Calculated properties

AgC5O3NH4S (C2) | r2SCAN+rVV10 | hole density-of-states effective mass: 7.8 m_e | N_V (300 K): 5.5e+20 per cm³ | ΔE(VB1–VB2): 0.03 eV
LiCrGeTe3 (P2_1/m) | r2SCAN+rVV10 | hole density-of-states effective mass: 1.0 m_e | N_V (300 K): 2.6e+19 per cm³ | splitting between the top valence band and the next same-spin band: 0.11 eV
KHIBr (Pm) | r2SCAN+rVV10 | hole density-of-states effective mass: 2.7 m_e | N_V (300 K): 1.1e+20 per cm³ | ΔE(VB1–VB2): 0.02 eV
TiNbO4(OH) (Pnma) | r2SCAN+rVV10 | hole density-of-states effective mass: 11 m_e | N_V (300 K): 8.9e+20 per cm³ | ΔE(VB1–VB2): 0.00 eV
α-Hf(HPO4)2·H2O | r2SCAN+rVV10 | hole density-of-states effective mass: 9.3 m_e | N_V (300 K): 7.1e+20 per cm³ | ΔE(VB1–VB2): 0.00 eV
SbBO3 (Cc) | r2SCAN+rVV10 | hole density-of-states effective mass: 2.1 m_e | N_V (300 K): 7.4e+19 per cm³ | ΔE(VB1–VB2): 0.73 eV
C8H7KO2Se (P2_1/c) | r2SCAN+rVV10 | hole density-of-states effective mass: 4.2 m_e | N_V (300 K): 2.1e+20 per cm³ | ΔE(VB1–VB2): 0.00 eV
HgTcF6 (mercury technetium fluoride) (C2/m) | r2SCAN+rVV10 | hole density-of-states effective mass: 19 m_e | N_V (300 K): 2.1e+21 per cm³ | splitting between the top valence band and the next same-spin band: 0.00 eV
Sn3TeSeS (P2_1/m) | r2SCAN+rVV10 | hole density-of-states effective mass: 0.62 m_e | N_V (300 K): 1.2e+19 per cm³ | ΔE(VB1–VB2): 0.09 eV
MgB12H12 (Cc) | r2SCAN+rVV10 | hole density-of-states effective mass: 3.3 m_e | N_V (300 K): 1.5e+20 per cm³ | ΔE(VB1–VB2): 0.00 eV
LaS2Br2 (C2/m) | r2SCAN+rVV10 | hole density-of-states effective mass: 17 m_e | N_V (300 K): 1.7e+21 per cm³ | ΔE(VB1–VB2): 0.34 eV
C7H6AgN5 (P2_1/c) | r2SCAN+rVV10 | hole density-of-states effective mass: 15 m_e | N_V (300 K): 1.4e+21 per cm³ | ΔE(VB1–VB2): 0.00 eV
CdMn2Cl6 (cadmium manganese chloride) (C2/m) | r2SCAN+U+rVV10 | hole density-of-states effective mass: 5.5 m_e | N_V (300 K): 3.3e+20 per cm³ | splitting between the top valence band and the next same-spin band: 0.00 eV
C8H7BF3K (Pca2_1) | r2SCAN+rVV10 | hole density-of-states effective mass: 11 m_e | N_V (300 K): 8.7e+20 per cm³ | ΔE(VB1–VB2): 0.00 eV
In(TeO3)Br (P21/c) | r2SCAN+rVV10 | hole density-of-states effective mass: 4.9 m_e | N_V (300 K): 2.7e+20 per cm³ | ΔE(VB1–VB2): 0.04 eV
SbAsP2 (Cm) | r2SCAN+rVV10 | hole density-of-states effective mass: 0.52 m_e | N_V (300 K): 9.5e+18 per cm³ | ΔE(VB1–VB2): 1.42 eV